Crystal; Case; Theory; Remark; Result
BAs (F-43m) with Cd on 3.12% of the B sites (1.1×10²¹ cm⁻³); periodic array of neutral dopants, at the undoped r2SCAN lattice, no spin-orbit coupling; HSE06 on r2SCAN geometries; "not checked against measurements; its carriers are neither clearly free nor bound; the valence band edge is ill-defined"; "shift on doping of the lowest level into which the valence band edge splits -0.844 eV; spectral weight of the lowest level into which the valence band edge splits 26 %; shift on doping of the second-lowest level into which the valence band edge splits 0.397 eV; spectral weight of the second-lowest level into which the valence band edge splits 70 %"
heavily Bi-doped diamond (Fd-3m, doping concentration 1.4 × 10²¹ cm⁻³, 0.781% of C lattice sites); periodic array of neutral dopants, at the undoped r2SCAN lattice, no spin-orbit coupling; HSE06 on r2SCAN geometries; "not checked against measurements; its carriers are neither clearly free nor bound"; "shift on doping of the lowest level into which the valence band edge splits -0.790 eV; spectral weight of the lowest level into which the valence band edge splits 18 %; shift on doping of the second-lowest level into which the valence band edge splits 0.190 eV; spectral weight of the second-lowest level into which the valence band edge splits 78 %"
3.0×10²¹ cm⁻³ Tl-doped SiC (polytype 4H, P63mc, C-site dopant fraction 6.25%); periodic array of neutral dopants, site beside 4 Si (hexagonal), at the undoped r2SCAN lattice, site symmetry 3m, no spin-orbit coupling; HSE06 on r2SCAN geometries; "not checked against measurements; the structure may be peculiar to so small a cell; another form is close in energy, and other methods may prefer it"; "shift on doping of the lowest level into which the valence band edge splits -0.324 eV; spectral weight of the lowest level into which the valence band edge splits 72 %; shift on doping of the second-lowest level into which the valence band edge splits 4.403 eV; spectral weight of the second-lowest level into which the valence band edge splits 10 %"
2H-MoS2 (P63/mmc) with Sn on 4.17% of the Mo sites (7.7×10²⁰ cm⁻³); bulk layered crystal, periodic array of neutral dopants, at the undoped r2SCAN+rVV10 lattice, site symmetry mm2, no spin-orbit coupling; r2SCAN on r2SCAN+rVV10 geometries; "not checked against measurements; another form is close in energy, and other methods may prefer it; its carriers are neither clearly free nor bound; the valence band edge is ill-defined"; "shift on doping of the lowest level into which the valence band edge splits (minority spin) -0.457 eV; spectral weight of the lowest level into which the valence band edge splits (minority spin) 14 %; shift on doping of the second-lowest level into which the valence band edge splits (minority spin) -0.139 eV; spectral weight of the second-lowest level into which the valence band edge splits (minority spin) 18 %; shift on doping of the third-lowest level into which the valence band edge splits (minority spin) 0.018 eV; spectral weight of the third-lowest level into which the valence band edge splits (minority spin) 57 %"
hexagonal 2H-MoSe2 (P63/mmc) with Mo sites 4.17% occupied by Hf (6.7×10²⁰ dopants/cm³); bulk layered crystal, periodic array of neutral dopants, at the undoped r2SCAN+rVV10 lattice, no spin-orbit coupling; LAK on r2SCAN+rVV10 geometries; "not checked against measurements; its carriers are neither clearly free nor bound"; "shift on doping of the lowest level into which the valence band edge splits -0.530 eV; spectral weight of the lowest level into which the valence band edge splits 11 %; shift on doping of the second-lowest level into which the valence band edge splits 0.116 eV; spectral weight of the second-lowest level into which the valence band edge splits 86 %"
c-Si (Fd-3m) containing 1.5×10²¹ Ti atoms per cm³ on lattice sites (3.12 at.%); periodic array of neutral dopants, at the undoped r2SCAN lattice, no spin-orbit coupling; r²SCAN; not checked against measurements; "shift on doping of the lowest level into which the valence band edge splits -0.202 eV; spectral weight of the lowest level into which the valence band edge splits 81 %; shift on doping of the second-lowest level into which the valence band edge splits 2.176 eV; spectral weight of the second-lowest level into which the valence band edge splits 8 %"
Si3Ge (P-4m2) with In on 3.12% of the Ge sites (3.8×10²⁰ cm⁻³); ordered alloy, periodic array of neutral dopants, at the undoped r2SCAN lattice, no spin-orbit coupling; LAK on r2SCAN geometries; not checked against measurements; "shift on doping of the lowest level into which the valence band edge splits -0.378 eV; spectral weight of the lowest level into which the valence band edge splits 18 %; shift on doping of the second-lowest level into which the valence band edge splits 0.141 eV; spectral weight of the second-lowest level into which the valence band edge splits 81 %"